DFT results

Pd₆CuGa₅(001) (P2/m, #10), 6.1 Å slab; HSE06 hybrid DFT; computed band gap: 0.00 eV
TeSeO₄ (Ima2, #46); DSH; computed band gap: 4.96 eV
Cs₄RuO₄(010) (C2/m, #12), 13.2 Å slab; HSE06 hybrid DFT; computed band gap: 1.68 eV
Ti₆CSb₂(111) (Fm3̄m, #225), 4.8 Å slab; PBEsol+DMFT; computed band gap: 0.00 eV